DFT results

| formula | symmetry | case | method | remark | result |
|---|---|---|---|---|---|
| Al₄PdNiRu₄ | Amm2 | - | BEEF-vdW | - | average DOS within approximately ±0.4 eV of the Fermi level 1.070 states/eV per atom |
| In₂ScLu | P4/mmm | - | r2SCAN+SOC | - | average DOS within approximately ±0.4 eV of the Fermi level 0.728 states/eV per atom; energy relative to the composition-weighted average of ScIn and LuIn in their P4/mmm forms 5.454 meV/atom |
| LaScMo10 | I4/mmm | - | PBEsol | - | average DOS within approximately ±0.4 eV of the Fermi level 0.739 states/eV per atom; arithmetic mean of the Voigt and Reuss shear moduli 81.30 GPa; Hill-averaged Young's modulus 211.7 GPa; highest zone-center phonon frequency of the computed cell 258.1 1/cm; energy relative to the composition-weighted average of ScMo₅ and LaMo₅ in their P4/mmm forms 5.102 meV/atom; ν_VRH 0.302 |
| Cu₄NiCo | P2/m | - | PBEsol | - | average DOS within approximately ±0.4 eV of the Fermi level 0.764 states/eV per atom; spin polarization near E_F -44.40 %; highest zone-center phonon frequency of the computed cell 284.3 1/cm; largest local magnetic moment (spin contribution) 1.511 μ_B; energy relative to the composition-weighted average of NiCu₂ and CoCu₂ in their P3̄m1 forms 10.91 meV/atom |
| Ir2AsPO8 | Imm2 | - | vdW-DF-cx | doubtful: the cell isn't fully relaxed | average DOS within approximately ±0.4 eV of the Fermi level 0.409 states/eV per atom; spin polarization near E_F 0.05 %; largest local magnetic moment (spin contribution) 0.337 μ_B |
| Ag₂Au₂Mg₄SrBa | Amm2 | - | r2SCAN+SOC | - | average DOS within approximately ±0.4 eV of the Fermi level 0.500 states/eV per atom; energy relative to the composition-weighted average of BaMg₂AuAg and SrMg₂AuAg in their I4mm forms 4.054 meV/atom |
| In₅Mg₃Ni₄ | P4̄3m | - | HSE06 | - | average DOS within approximately ±0.4 eV of the Fermi level 0.418 states/eV per atom |
| PdCoNb | Imm2 | - | PBEsol+SOC | - | average DOS within approximately ±0.4 eV of the Fermi level 0.910 states/eV per atom |
| PdNi₃ | Fmmm | - | WC | - | average DOS within approximately ±0.4 eV of the Fermi level 1.512 states/eV per atom; spin polarization near E_F -63.37 %; largest local magnetic moment (spin contribution) 0.725 μ_B |
| IrCoRu₂Mo₂Si₆ | Fmm2 | [010]–[001] shear strain: +1.2% | r2SCAN | - | average DOS within approximately ±0.4 eV of the Fermi level 0.422 states/eV per atom; elastic strain energy 0.191 meV/atom; shear stress τ 0.345 GPa |
| TiTe2 | Fd-3m | - | rSCAN | - | average DOS within approximately ±0.4 eV of the Fermi level 0.451 states/eV per atom |
| Pd₃CaSr₂Si₆ | C2/m | - | HSE06 | - | average DOS within approximately ±0.4 eV of the Fermi level 0.225 states/eV per atom |
| In₄Co₆VMn | C2/m | - | PBEsol | - | average DOS within approximately ±0.4 eV of the Fermi level 0.753 states/eV per atom; spin polarization near E_F 2.47 %; arithmetic mean of the Voigt and Reuss shear moduli 66.48 GPa; Hill-averaged Young's modulus 175.7 GPa; largest local magnetic moment (spin contribution) 3.000 μ_B; ν_VRH 0.322 |
| ZnY₅ | P4/mmm | - | HISS | - | average DOS within approximately ±0.4 eV of the Fermi level 1.071 states/eV per atom |
| SrCaLa4In2N2 | I4/mmm | - | BLYP | - | average DOS within approximately ±0.4 eV of the Fermi level 0.600 states/eV per atom; highest zone-center phonon frequency of the computed cell 338.5 1/cm |
| paramontroseite VO₂ | - | -1% (001) biaxial strain | optPBE-vdW | - | average DOS within approximately ±0.4 eV of the Fermi level 0.512 states/eV per atom; spin polarization near E_F 90.54 %; largest local magnetic moment (spin contribution) 1.030 μ_B; elastic strain energy 1.500 meV/atom; ⟨σ_∥⟩ (tension positive) -2.057 GPa |
| In₄MgAgLa | P4/mmm | - | r2SCAN | - | average DOS within approximately ±0.4 eV of the Fermi level 0.390 states/eV per atom; highest zone-center phonon frequency of the computed cell 199.3 1/cm; energy relative to the composition-weighted average of LaAgIn₅ and LaAgMg₅ in their P4/mmm forms -49.56 meV/atom |
| Sn₄Co | Ccce | - | PBEsol | - | average DOS within approximately ±0.4 eV of the Fermi level 0.448 states/eV per atom |
| La2NiPtSi2 | Pc | - | SCAN+rVV10 | - | average DOS within approximately ±0.4 eV of the Fermi level 0.671 states/eV per atom; energy relative to the composition-weighted average of LaNiSi and LaPtSi in their I41md forms 0.647 meV/atom |
| Ni₂LiAsP | Cmcm | - | LDA | - | average DOS within approximately ±0.4 eV of the Fermi level 0.526 states/eV per atom |
| Al₂Pt₃La | P6/mmm | - | HSE06 | - | average DOS within approximately ±0.4 eV of the Fermi level 0.352 states/eV per atom |
| CuGe₂As₃ | Cm | - | optB88-vdW | - | average DOS within approximately ±0.4 eV of the Fermi level 0.141 states/eV per atom |
| FePdSrGe₂ | F222 | - | PBEsol | - | average DOS within approximately ±0.4 eV of the Fermi level 0.746 states/eV per atom; spin polarization near E_F -20.19 %; highest zone-center phonon frequency of the computed cell 250.1 1/cm; largest local magnetic moment (spin contribution) 1.943 μ_B |
| Pb3CdSn2Se6 | Amm2 | - | rev-vdW-DF2 | - | average DOS within approximately ±0.4 eV of the Fermi level 0.065 states/eV per atom |